{"formula": "Heusler GaNi₂Ti", "sg": "#225", "xc": "DFT-PBEsol", "bulk modulus [GPa]": 185}
{"formula": "Sc4Sb2GeP", "sg": "P-3m1", "xc": "DFT-r2SCAN", "bulk modulus [GPa]": 79}
{"formula": "monoclinic CaOF", "sg": "#12", "xc": "DFT-HSE06", "bulk modulus [GPa]": 89}
{"formula": "tetragonal CuYSi", "sg": "#129", "xc": "PET-OMat-S (machine-learned potential)", "bulk modulus [GPa]": 89}
{"formula": "Heusler SnNi₂Lu", "sg": "#225", "case": "on the lattice of UNi2Sn", "xc": "DFT-PBEsol", "bulk modulus [GPa]": 115}
{"formula": "tetragonal Ga₆NiEu", "sg": "#123", "xc": "MACE-MPA-0 (machine-learned potential)", "bulk modulus [GPa]": 63}
{"formula": "rocksalt BiNp", "xc": "MACE-MPA-0 (machine-learned potential)", "remark": "doubtful: the cell is unstable against strain in DFT", "bulk modulus [GPa]": 51}
{"formula": "monoclinic ordered Zn₀.₅Hg₀.₅S", "sg": "#11", "xc": "DFT (LDA)", "bulk modulus [GPa]": 18}
{"formula": "tetragonal Zn₂RuZr₃", "sg": "#139", "case": "I4/mmm order with 67% unlike pairs", "xc": "MACE-MPA-0 (machine-learned potential)", "bulk modulus [GPa]": 126}
{"formula": "monoclinic Ag₂Sr₂SeTeF₂", "sg": "#8", "xc": "DFT-PBEsol", "bulk modulus [GPa]": 56}
{"formula": "trigonal Al₄CuNi", "sg": "#156", "xc": "EAM (force field)", "remark": "doubtful: it relaxed to a cell whose proportions differ from the given one's by over 8%", "bulk modulus [GPa]": 86}
{"formula": "hexagonal ordered Hf₀.₂₅Zr₀.₇₅P", "sg": "#187", "xc": "PET-OMAD-S (machine-learned potential)", "bulk modulus [GPa]": 139}
{"formula": "hexagonal Au₅La", "sg": "#191", "xc": "DFT-PBEsol", "bulk modulus [GPa]": 132}
{"formula": "orthorhombic CdZn₄Lu₆Si", "sg": "#65", "case": "on the lattice of Sc6Zn4CdSi", "xc": "PET-MAD-S 1.6 (machine-learned potential)", "bulk modulus [GPa]": 99}
{"formula": "tetragonal CoTiHfSi₂", "sg": "#119", "xc": "MACE-MPA-0 (machine-learned potential)", "bulk modulus [GPa]": 148}
{"formula": "monoclinic ordered Cu₂In₀.₅Al₀.₅", "sg": "#12", "xc": "DFT-PBEsol", "bulk modulus [GPa]": 131}